DFT results

According to r2SCAN, from the optical spectrum, tungsten hemiboride (space group I4/mcm) has a free-carrier plasma frequency ωp of 6.12 eV.
According to PBEsol, Ba2AuIn5 (space group Amm2) has an ωln of 6.5 meV, a defect-free London length λL of 72 nm, a clean-limit coherence length of 1371 nm and a product λ⟨ω²⟩ of EPC constant and mean square phonon frequency of 37 meV².
According to r²SCAN, Ti3N2 (space group C2/m) has a total magnetic moment per atom of 0.0 μB per atom.
At the r2SCAN+U level, MgMo2O5 (space group Cmcm) shows a phonon mean free path at 50% cumulative lattice thermal conductivity at room temperature (BTE, r2SCAN+U) of 40.7 nm and a relative weight of four-phonon processes in the scattering of heat-conducting phonons at room temperature (r2SCAN+U Boltzmann transport) of 14.3 %.
According to Meep, on r2SCAN+U with the gap of HSE06, Fe4Ti2O9 (space group P1) has a wire-grid polarizer extinction ratio at 365 nm of 5.8 dB and a wire-grid transmittance T at λ = 365 nm of 86 %.
According to AMSET without the carriers' screening of phonons (r2SCAN's bands fitted to HSE06's, with spin-orbit coupling), PbSb2Te4 (space group R-3m) has a S (AMSET, ne = 10¹⁹ cm⁻³, T = 900 K) of -151 μV/K, a 1/τ_POP (electrons, pure crystal, 900 K) of 84.3 per ps, a POP share of the total electron scattering rate at 900 K (pure crystal) of 89 % and an electrical conductivity σ calculated with AMSET for 10¹⁹ cm⁻³ electron doping at 900 K of 248 S/cm.
At the r²SCAN level, CaTi2O4 (space group Cmcm) shows a width of the transparency window above the lowest plasmon of 2.27 eV, a spectral width of the hyperbolic region of 1.20 eV, a chroma C* of 18, a CIE L* of 63, an a* of 5 and a b* of 17.
At the HSE06 level, half-Heusler ZrIrAs (space group F-43m) shows a computed band-gap energy of 1.1 eV.